| Compound | Symmetry | Method | Result |
|---|---|---|---|
| LaYSe4 | C2/m | GGA-PBEsol | average distance between La and its 8 nearest neighbours 3.161 Å; average distance between Y and its 8 nearest neighbours 3.094 Å |
| LaYPd2O5 | Pm, #6 | r²SCAN | average distance between La and its 8 nearest neighbours 2.529 Å; average distance between Y and its 8 nearest neighbours 2.465 Å |
| La3GdY4Bi4 | C2/m | GGA-PBEsol | average distance between La and its 8 nearest neighbours 3.273 Å; average distance between Gd and its 8 nearest neighbours 3.258 Å |